First-principles data

| formula | system | functional | remark | E$_{t}$ − E$_{v}$ (-1/-2), a-HfO$_{2}$ [eV] |
|---|---|---|---|---|
| vacant O site near the boundary between non-crystalline HfO$_{2}$ and non-crystalline SiO$_{2}$ | z = 0.8 Å into amorphous SiO$_{2}$, with z = 0 at interface 1 | HISS | one site in one model; a metastable level in HSE06; a nearby site is lower; a lower state of another sort isn't counted; includes a wider rearrangement of the stack; an unsure charge correction; the same calculation in HSE06 missed its lab check | 4.89 |